[MACE-MPA-0 (machine-learned potential)] HfZrMo4 (F-43m), at 5 GPa: frequency of the lowest Γ-point optical mode (negative values denote imaginary frequencies) = 114.7 cm^-1
[Stillinger-Weber (force field)] hexagonal cadmium(II) telluride, (0001)-plane biaxial strain: +3%: frequency of the lowest Γ-point optical mode (negative values denote imaginary frequencies) = 47.24 cm^-1
[MACE-MPA-0 (machine-learned potential)] tetragonal NaNdO2 (I41/amd, no. 141) (remark: not the ground state): frequency of the lowest Γ-point optical mode (negative values denote imaginary frequencies) = 81.40 cm^-1
[PBEsol] Ag2SnBr6 (Fm-3m): frequency of the lowest Γ-point optical mode (negative values denote imaginary frequencies) = -97.29 cm^-1